Calculated properties

We ran PBEsol ΔSCF on r2SCAN+rVV10 geometries on a C atom (in C2H6Ga; bonded to 3 H and Ga; one of 2 alike) of reacted GaMe3 (split into C2H6Ga (on F and O) and CH3 (on Zn)) on fluorinated wurtzite ZnO(101̄0) (F coverage 11.9 nm⁻²) (at a coverage of 0.75/nm²) (remark: not checked against measurements; the surface is metastable, as it has a lower form; other products may be lower) and found that its ΔBE(C 1s) vs. C bonded to 3 H and Ga in GaMe3(g) is 0.09 eV.
We ran HSE06 ΔSCF on r2SCAN+rVV10 geometries on a C atom (in C16H41HfN4; bonded to 2 H, N and C; C-N 1.48 Å, C-C 1.52 Å; one of 3 alike) of reacted Hf(NEt2)4 (turned into C16H41HfN4 (with H from the slab, on O)) on monoclinic HfO₂(1̄11) hydroxylated to 2.3 bridged and 2.3 terminal OH groups/nm² (at a coverage of 0.57/nm²) (remark: not checked against measurements; other products may be lower) and found that its core-level C 1s binding-energy shift (relative to C bonded to 2 H, N and C in gaseous Hf(NEt2)4, a mean over 8 such atoms) is -0.06 eV.
We ran PBEsol ΔSCF on r2SCAN+rVV10 geometries on a C atom (in CH6AlN2; bonded to 3 H and Al) of the adsorbed product of the step O-AlMe2* + N2H4 → O-AlMe(NHNH2)* + CH4 (earlier: AlMe3 monomer binds at O-H and loses Me as CH4) on α-cristobalite SiO2(101) with 4.9 single silanols per nm² (coverage 0.61 per nm²) (remark: not checked against measurements; the product may have lower forms) and found that its C 1s binding energy shift relative to C bonded to 3 H and Al in gas-phase trimethylaluminum is -0.14 eV.
When a C atom (in C6H18HfN3; bonded to 3 H and N; one of 6 alike) of the adsorbed product of the step O-H* + Hf(NMe2)4 → O-Hf(NMe2)3* + HNMe2 on hydroxylated monoclinic ZrO₂(1̄11) surface (4.5 bridging OH/nm²) (at a coverage of 0.75/nm²) is calculated with r2SCAN ΔSCF on r2SCAN+rVV10 geometries (remark: not checked against measurements; the product may have lower forms), the core-level C 1s binding-energy shift relative to C bonded to 3 H and N in gaseous Hf(NMe2)4, a mean over 8 such atoms is -0.84 eV, the initial-state contribution to the C 1s core-level binding-energy shift relative to C bonded to 3 H and N in gaseous Hf(NMe2)4, averaged over 8 such atoms is 0.33 eV and the C 1s CLS final-state contribution (ref. C bonded to 3 H and N, gaseous Hf(NMe2)4, mean over 8 such atoms) is -1.17 eV.
We ran PBEsol ΔSCF on r2SCAN+rVV10 geometries on a C atom (in a molecule with no bond to the surface; bonded to 4 C) of intact adsorbed dicobalt hexacarbonyl tert-butylacetylene on β-Si3N4(0001) with 6.0 NH2 and 6.0 NH per nm² (coverage 0.67 per nm²) (remark: not checked against measurements) and found that its core-level C 1s binding-energy shift (relative to C bonded to 4 C in gaseous CCTBA) is -0.95 eV.
When a C atom (bonded to 3 H and O; one of 4 alike) of intact adsorbed Ti(OMe)4 on hydroxylated α-Al2O3(0001), with 15.3 bridging OH per nm² (coverage 0.73 per nm²) is calculated with PBEsol ΔSCF on r2SCAN+rVV10 geometries (remark: not checked against measurements), the core-level C 1s binding-energy shift (relative to C bonded to 3 H and O in gaseous Ti(OMe)4) is -0.92 eV.
When a C atom (in C2H6Al; bonded to 3 H and Al, and to W of the surface) of the adsorbed product of the step AlHMe2 → AlMe2* + H* on adsorbate-free W(110) (at a coverage of 0.88/nm²) is calculated with r2SCAN ΔSCF on r2SCAN+rVV10 geometries (remark: not checked against measurements; the product may have lower forms), the core-level C 1s binding-energy shift (relative to C bonded to 3 H and Al in gaseous AlHMe2, after adding the adsorbate-free surface's work function) is -1.37 eV, the initial-state part of the C 1s shift (relative to C bonded to 3 H and Al in gaseous AlHMe2, after adding the adsorbate-free surface's work function) is 1.60 eV and the final-state (screening) part of the C 1s shift (relative to C bonded to 3 H and Al in gaseous AlHMe2, after adding the adsorbate-free surface's work function) is -2.97 eV.
When a C atom (in C8H21N2Si; bonded to 3 H and C; one of 4 alike) of reacted SiH2(NEt2)2 (split into C8H21N2Si (on O) and H (on Mo)) on (110) surface of molybdenum with a 2×1 superstructure of oxygen in threefold hollows at half-monolayer coverage (at a coverage of 0.55/nm²) is calculated with r2SCAN ΔSCF on r2SCAN+rVV10 geometries (remark: not checked against measurements; other products may be lower; the hole is probably overscreened in this small cell), the core-level C 1s binding-energy shift (relative to C bonded to 3 H and C in gaseous SiH2(NEt2)2, after adding the adsorbate-free surface's work function) is -0.10 eV and the final-state (screening) part of the C 1s shift (relative to C bonded to 3 H and C in gaseous SiH2(NEt2)2, after adding the adsorbate-free surface's work function) is -1.02 eV.
We ran PBEsol ΔSCF on r2SCAN+rVV10 geometries on a C atom (in C2H4O; bonded to H, O and C, and to O of the surface) of reacted MeCHO (turned into C2H5O2 (with OH from the slab, on Ti)) on hydroxylated anatase TiO₂(001) at a terminal OH coverage of 4.7 nm⁻² (at a coverage of 0.78/nm²) (remark: not checked against measurements; the real surface's full reconstruction is left out; other products may be lower) and found that its core-level C 1s binding-energy shift (relative to C bonded to H, O and C in gaseous MeCHO) is -0.95 eV.
We ran RPBE ΔSCF on r2SCAN+rVV10 geometries on a C atom (bonded to 3 H and C; one of 2 alike) of intact adsorbed AlMe2(OiPr) on bare cubic TaN(100), distorted (coverage 0.65 per nm²) (remark: not checked against measurements; the thin slab distorts; the surface is metastable, as it has a lower form; the slab is probably too thin, so it may be 0.4 eV off; the hole is probably overscreened in this small cell) and found that its core-level C 1s binding-energy shift (relative to C bonded to 3 H and C in gaseous AlMe2(OiPr), after adding the adsorbate-free surface's work function) is -1.18 eV.
We ran PBEsol ΔSCF on HSE06 geometries on a C atom (bonded to 4 Si at 1.81 to 1.90 Å; 2.6 Å from the defect's centre; 4.0 Å into the 4H-SiC from the interface at the Si face (0001) of 4H-SiC) at interstitial H (charge +1; 2.0 Å into the 4H-SiC from the interface at the Si face (0001) of 4H-SiC) in a stack of nitrided SiO2 on the polar faces of 4H-SiC (remark: atoms' shifts narrowly missed their lab check; one small model of the interface) and found that its defect-induced shift in the C 1s binding energy of the same atom is 0.65 eV, its C 1s chemical shift due to initial-state effects, relative to the same atom in the defect-free system is 0.69 eV and its final-state (screening) contribution to the C 1s binding energy shift relative to the same atom in the defect-free structure is -0.04 eV.